## SrCaCoN2 (space group C2/m)
DFT-r2SCAN results
heat capacity per unit mass at constant volume and 298 K: 0.488 J g⁻¹ K⁻¹

## Cu2InGaS4 (space group I-4), electrons
HSE06 + spin-orbit coupling results
thermopower at 900 K for a doping level of 1e+18 cm⁻³: -422 uV/K
thermopower at 900 K for a doping level of 1e+19 cm⁻³: -232 uV/K
thermopower at 900 K for a doping level of 1e+20 cm⁻³: -86 uV/K

## Ti5Ga3 (space group I4/mcm)
DFT-r2SCAN results
pressure coefficient of the highest-frequency mode: 4.4 cm-1/GPa
mode Grüneisen parameter of the highest-frequency phonon: 1.75
lowest Grüneisen parameter among modes from 50 cm-1 upward: 0.4
B: 123 GPa

## emplectite BiCuS2, holes
r2SCAN + spin-orbit coupling results
remark: The undoped crystal's own electrons and holes change the coefficient by 10 μV/K or more up to 10¹⁹ per cm³ at 600 K and up to 10²⁰ at 900 K, and the second set's often at heavier doping and lower temperature too. Those values, of which some even have their sign reversed, hang on the gap, and on giving electrons and holes the same relaxation time. r2SCAN usually makes a gap too narrow. HSE06 gives these bands a gap of 1.07 eV
thermopower at 900 K for a doping level of 1e+18 cm⁻³: -167 uV/K
thermopower at 900 K for a doping level of 1e+19 cm⁻³: -48 uV/K
thermopower at 900 K for a doping level of 1e+20 cm⁻³: 344 uV/K
thermopower at 900 K for a doping level of 1e+21 cm⁻³: 206 uV/K